Simulation summary

Compound & Symmetry & Case & Method & Volume per atom [Å³/atom] \\
\hline
La2RhPt3Sn4 & P-4m2 & at 4 GPa & PET-OMat-S (machine-learned potential) & 22.0 \\
ordered Hg₀.₅Zn₀.₅Se & No. 8 & Pm order with 50% unlike pairs & DFT (PBEsol) & 25.6 \\
lithium gallium tin selenide (LiGaSnSe₄) & No. 82 & - & DFT (PBEsol) & 25.7 \\
intermetallic Mg₇Sn & No. 225 & +2% biaxial strain in the (001) plane & DFT (PBEsol) & 22.9 \\
intermetallic Ni₃Ga & No. 139 & - & optB86b-vdW & 11.2 \\
intermetallic MnFe₄Co₂Pd & No. 139 & - & rVV10 & 12.5 \\
Ag2CdSiS3Te & Cm & +1.6% biaxial strain in the (001) plane & DFT (PBEsol) & 23.6 \\
In4NAs2Sb & R3m & -3% uniaxial strain along [0001] & r2SCAN meta-GGA & 26.3 \\
cesium lithium lutetium iodide (Cs₂LiLuI₆) & No. 225 & - & PET-OMAD-S (machine-learned potential) & 40.2 \\
Hf₂V₂C₃N & No. 166 & - & HSE06 hybrid DFT & 10.4 \\
Sr2Zn3Al & P-6m2 & - & PET-OMAD-S (machine-learned potential) & 24.6 \\
Ir₄Sb₄TeS₃ & No. 146 & - & HSE06 hybrid DFT & 19.3 \\